- TiTaN2 in P4/mmm: SevenNet-l3i5 (machine-learned potential) V/N 10.3 Å³ per atom
- CGeLi4S6 in Cm: HSE06@PBE theoretical min. direct gap 2.258 eV
- In3BP2As2 in Cm: DFT (PBE) mean distance between the boron site and the 4 closest atoms 2.171 angstrom
- BiSbTe3, 2D sheet, uniaxial strain of +1.5% in the sheet plane, transverse to the shortest primitive vector: DFT (PBE) theoretical energy gap 0.76 eV
- Fe2Pt3Co3 in P4mm: DFT (PBE) density of states within about 0.2 eV of the Fermi energy 0.750 states/eV per atom, spin polarization near E_F -49.36 %, largest atomic spin magnetic moment 2.918 μB
- Br2CsGeI in P4/mmm: DFT (PBE) V/N 38.0 Å³ per atom
- hafnium zirconium oxide HfZrO4 in Pc, under biaxial strain of +1% in the (010) plane: PET-OMat-S (machine-learned potential) V/N 11.6 Å³ per atom
- tin tungsten oxide SnWO5 in Cc, -3% [010] uniaxial strain: HSE06@PBE theoretical energy gap 3.41 eV
- In2GaAsSb2 in P3m1: HSEsol theoretical energy gap 0.00 eV
- AsCd2I in R-3m, under biaxial strain of +2% in the (10-10) plane: DFT (PBEsol) V/N 26.6 Å³ per atom
- beta-Ge2Mo: DFT (PBE) density of states within about 0.2 eV of the Fermi energy 0.252 states/eV per atom, mean Fermi velocity ⟨v_F⟩ 3.858 10⁵ m/s
- cubic GeTe: HSE03 theoretical min. direct gap 0.645 eV
- rubidium silver fluoride RbAgF3 in Pm-3m, initialized in Pm-3m symmetry: SevenNet-0 (machine-learned potential) isotropic shear modulus μ (Hill approximation) 12.65 GPa, VRH-averaged elastic modulus E 34.48 GPa, elastic stiffness constant C11 69.11 GPa, elastic stiffness constant C12 28.13 GPa, elastic stiffness constant C44 9.07 GPa, Hill-averaged Poisson ratio 0.362
- scandium rhodium telluride Sc6RhTe2 in P-62m: DFT (PBE) density of states within about 0.2 eV of the Fermi energy 1.107 states/eV per atom
- strontium aluminum lead oxide SrAl2PbO6 in P4/mmm, under 4 GPa: DFT (PBEsol) density of states within about 0.2 eV of the Fermi energy 0.523 states/eV per atom
- strontium hafnium tantalum oxide Sr2HfTaO6 in C2/m: DFT (r2SCAN) density of states within about 0.2 eV of the Fermi energy 0.217 states/eV per atom
- indium silver telluride InAgTe2 in P-421m, under biaxial strain of +1.5% in the (100) plane: DFT (r2SCAN) theoretical energy gap 0.00 eV [experiment: unstrained InAgTe2 (chalcopyrite, I-42d): band gap = 0.97 eV (300 K)]
- double perovskite O6Sr2WZn in P21/c, +1.5% [010] uniaxial strain: HSE06@PBE theoretical min. direct gap 5.136 eV
- titanium nickel silicide TiNiSi2 in P4/mmm: DFT (PBE) density of states within about 0.2 eV of the Fermi energy 0.483 states/eV per atom, mean Fermi velocity ⟨v_F⟩ 4.244 10⁵ m/s
- gallium nitride GaN in P-6m2: DFT (LDA) (remark: doubtful: it relaxed to a cell whose proportions differ from the given one's by over 8%) elastic stiffness constant C33 45.34 GPa, elastic stiffness constant C44 24.18 GPa
- CMo2NTi2 in I-4m2, under biaxial strain of +1.2% in the (100) plane: DFT (PBE) theoretical energy gap 0.00 eV
- W: DFT (PBEsol) cell parameter a 3.155 angstrom, crystal density 19.44 g/cc, average nearest-neighbor distance 2.732 angstrom, minimum first-shell coordination distance d_min of W 2.732 angstrom, maximum distance from W to its first-shell neighbors 2.732 angstrom [experiment: a = 3.165 Å (cubic, 293 K, asymmetric X-ray film method), density = 19.3 g/cm³ (bcc, wire)]
- C4Si3Sn in P-43m: DFT (LDA) cell parameter a 4.492 angstrom, crystal density 4.599 g/cc, average nearest-neighbor distance 1.925 angstrom, minimum first-shell coordination distance d_min of Sn 2.089 angstrom, maximum distance from Sn to its first-shell neighbors 2.089 angstrom
- potassium yttrium silver oxide KY2AgO4 in C2/m, (010)-plane biaxial strain: -2.4%, cell clamped out of plane: HSE06@PBE theoretical energy gap 3.84 eV